In4N2PAs (Amm2) was studied in DFT (LDA) (remark: doubtful: it includes the strain energy of another functional's geometry), where its energy relative to the Pmm2 order equals -17.34 meV/atom.

Ag$_{5}$Cu$_{2}$Au (No. 6) was studied in MACE-MPA-0 (machine-learned potential), where its energy relative to the Pmm2 order equals 16.55 meV/atom.

YTiAu$_{6}$ (No. 1) (ordered P1 structure with 67% unlike-atom pairs) was studied in SG4 (remark: doubtful: it includes the strain energy of another functional's geometry), where its energy relative to the Pmm2 order equals 6.896 meV/atom.

Within r2SCAN+D3(BJ), BeZnSeTe (No. 119) is found to have an energy relative to the Pmm2 order of 6.855 meV/atom.

Within DFT-r2SCAN, MgZnHg$_{2}$SeTe$_{3}$ (No. 6) is found to have an energy relative to the Pmm2 order of -4.890 meV/atom.

Within DFT-HSE06, AlGaSSe$_{2}$ (No. 1) is found to have an energy relative to the Pmm2 order of 0.829 meV/atom.

Within mBEEF, Mg$_{2}$HgZnSeTe$_{3}$ (No. 1) (remark: doubtful: it includes the strain energy of another functional's geometry) is found to have an energy relative to the Pmm2 order of -12.71 meV/atom.

Within DFT-PBEsol, Y2ScGaN4 (Pmmm) is found to have an energy relative to the Pmm2 order of 66.58 meV/atom.

Within DFT-PBEsol, Zn$_{3}$HgSe$_{4}$ (No. 25) (Pm ordering) is found to have an energy relative to the Pmm2 order of 0.000 meV/atom.

In2GaBP4 (P1) was studied in DFT (LDA) (remark: doubtful: it includes the strain energy of another functional's geometry), where its energy relative to the Pmm2 order equals -11.91 meV/atom.

CaSnCd$_{2}$O$_{4}$ (No. 39) was studied in DFT (LDA) (remark: doubtful: it includes the strain energy of another functional's geometry), where its energy relative to the Pmm2 order equals -88.61 meV/atom.

Al$_{2}$In$_{2}$NPAs$_{2}$ (No. 38) was studied in PET-OMAD-S (machine-learned potential), where its energy relative to the Pmm2 order equals -8.994 meV/atom.

Within PET-OMat-S (machine-learned potential), CdHgSSe (P2221) is found to have an energy relative to the Pmm2 order of -0.001 meV/atom.

Co$_{6}$NiPd (No. 6) (ordered Pm structure with 56% unlike-atom pairs) was studied in DFT-HSE06 (remark: doubtful: it includes the strain energy of another functional's geometry), where its energy relative to the Pmm2 order equals 0.118 meV/atom.

Ti$_{2}$SSe$_{3}$ (No. 8) was studied in rVV10, where its energy relative to the Pmm2 order equals -6.011 meV/atom.

Zn6SSe2Te3 (Amm2) was studied in r2SCAN+rVV10+SOC (remark: doubtful: it includes the strain energy of another functional's geometry), where its energy relative to the Pmm2 order equals 0.547 meV/atom.

MoCu3RuNi3 (Cm) was studied in vdW-DF-cx (remark: doubtful: it includes the strain energy of another functional's geometry), where its energy relative to the Pmm2 order equals -68.26 meV/atom.

Within revTPSS, Hf$_{2}$CN (No. 123) (remark: doubtful: it includes the strain energy of another functional's geometry) is found to have an energy relative to the Pmm2 order of -1.169 meV/atom.

Within optB88-vdW, Mo$_{3}$VS$_{8}$ (No. 63) (remark: doubtful: it includes the strain energy of another functional's geometry) is found to have an energy relative to the Pmm2 order of 1.963 meV/atom.

Within PBEsol0, GaInPAs (No. 17) (remark: doubtful: it includes the strain energy of another functional's geometry) is found to have an energy relative to the Pmm2 order of -0.290 meV/atom.

Pt$_2$FeCr (No. 59) was studied in PET-OMat-S (machine-learned potential), where its energy relative to the Pmm2 order equals -26.69 meV/atom.

SiSSe (No. 119) was studied in MACE-MPA-0+D3(BJ) (machine-learned potential), where its energy relative to the Pmm2 order equals 4.999 meV/atom.